First-principles data

Q: What does GGA-PBE give for rhombohedral ordered K₀.₅Na₀.₅Pd₂O₃ (R3m, rhombohedral)?
A: The energy of mixing ΔE_mix (reference states: KPd₂O₃ and NaPd₂O₃, both in space group R3̄m) is 11.65 meV per atom.